Simulation summary

SnCSi6 [P-42m, #111] by B3LYP (remark: doubtful: the k-points may have missed a band edge, or a crossing of bands) -> computed bandgap energy 0.88 eV
TiNiGe2Si2 [C2, #5], at 10 GPa by r2SCAN -> electronic DOS in a window of about ±0.2 eV centered on the Fermi energy 0.522 states/eV per atom
HfSSe [P6_3mc, #186], at 1 GPa by rev-vdW-DF2 -> electronic DOS in a window of about ±0.2 eV centered on the Fermi energy 0.151 states/eV per atom
ordered Sc0.5In0.5N [C2/m, #12], +2% biaxial strain in the (001) plane by PET-MAD-S 1.6 (machine-learned potential) -> strain energy 11.81 meV per atom, mean biaxial stress (tension positive) 7.779 GPa